Calculated properties

According to r²SCAN, V3Sb on ZnO(000-1) has a specific interfacial energy of -0.32 J/m2. According to r2SCAN+rVV10 with HSE06 band edges, the hexagonal zinc sulfide (10-10) [4H polytype]/Y3TaO7(110) heterojunction has a valence band offset of ZnS with respect to Y3TaO7 of 1.39 eV and a conduction band offset of ZnS with respect to Y3TaO7 of -0.24 eV. According to r2SCAN with HSE06 band edges, the titanium aluminum carbide 312/gallium nitride (0001) interface (remark: this method failed its lab check) has an n-type SBH of 2.15 eV and a p-type SBH of 1.01 eV. At the HSE06 with r2SCAN's spin-orbit shift level, a tin disulfide/germanium monohydride van der Waals heterostructure (remark: unreliable, as it has next to no gap) shows a calculated band gap Eg of GeH of 1.952 eV and a calculated band gap Eg of SnS2 of 2.457 eV. At the r2SCAN+rVV10 level, Na(110) on V2C(111) (ζ-Fe2N structure) shows a separation work of 1.30 J/m2, a work of adhesion (capped at twice the metal surface energy) of 0.53 J/m2, a θc of 0 deg and an interface spacing of 1.60 Å. At the r2SCAN+rVV10 level, strontium hafnate (001)/Ba2BiSbO6(10-14) shows an ideal work of separation (W_sep) of 2.39 J/m2, a shortest nearest-neighbor distance across the interface of 2.04 Å and an interface dipole barrier of -0.09 eV. At the HSE06 + SOC level, Zn0.375Cd0.625S0.4375Te0.5625/Hg0.625Cd0.375S0.6875Te0.3125 on ZnTe(001) shows a conduction band offset of Hg0.625Cd0.375S0.6875Te0.3125 with respect to Zn0.375Cd0.625S0.4375Te0.5625 of -1.033 eV, a valence band offset of Zn0.375Cd0.625S0.4375Te0.5625 with respect to Hg0.625Cd0.375S0.6875Te0.3125 of -0.014 eV, a calculated band gap Eg of Zn0.375Cd0.625S0.4375Te0.5625 of 1.453 eV and a calculated band gap Eg of Hg0.625Cd0.375S0.6875Te0.3125 of 0.406 eV. At the r²SCAN level, Ba-doped Ru at 850 K shows a grain-boundary segregation free energy ΔG_seg of -1.188 eV, a ΔE_seg (deepest site) of -2.738 eV and a solute misfit volume of 12.670 Å³. According to r2SCAN+rVV10 with HSE06 band edges, Fm-3m PaN(100) on Fm-3m LaN(100) (remark: this method failed a lab check: a barrier's change between two metals on one substrate) has an n-type SBH of -0.80 eV and a p-type SBH of 1.44 eV. According to r²SCAN, a crystalline Ni3W gate electrode on zirconia, with 7 interfacial O atoms per nm² (remark: a learned potential made the glass; this method failed its lab check) has an effective metal work function of 4.736 eV. According to r2SCAN+rVV10 with HSE06 band edges, the niobium dioxide (100)/scandium oxysulfide (0001) heterojunction has a valence band offset of NbO2 with respect to Sc2O2S of 1.29 eV and a conduction band offset of NbO2 with respect to Sc2O2S of -0.43 eV. According to r2SCAN with hybrid band edges, Sn0.7La0.3O1.85 on a gallium nitride substrate (remark: a learned potential made the glass; this method failed a lab check: barrier for electrons) has a conduction band offset (Sn0.7La0.3O1.85 relative to GaN) of -0.56 eV.